At the hybrid DFT (HSE06) level, KLi2NbO4 (space group No. 40) shows a theoretical minimum direct band gap of 6.15 eV.
At the r2SCAN+rVV10 level, CsAgF5 (space group No. 129) shows a net magnetization of 0.00 μB per atom.